## h-BN, boron–nitrogen divacancy, at the measured lattice, charge -1, spin 1/2, about C2v symmetry, nucleus: B with 3 N at 1.43 to 1.45 Å, 3.78 Å from the atom with the most spin, mean of 2 alike
r2SCAN on HSE06 geometries results
e²qQ/h for ¹¹B: 3.72 MHz
spin density integrated over the atom's Voronoi cell: 0.002 electrons